Simulation summary

alpha-Al2O3, N–vacancy defect pair (N(O)–V(O)), defect charge 0, electron spin 1/2, point symmetry ~C1 by HSE06 hybrid DFT → net spin on all the Al atoms 0.67 electrons, net spin on all the N atoms 0.06 electrons, net spin on all the O atoms 0.27 electrons
w-AlN, Si-on-N substitution (Si(N)), defect charge 0, electron spin 1/2, point symmetry ~C1 by HSE06 hybrid DFT → net spin on all the Al atoms 0.26 electrons, net spin on all the N atoms 0.27 electrons, net spin on all the Si atoms 0.47 electrons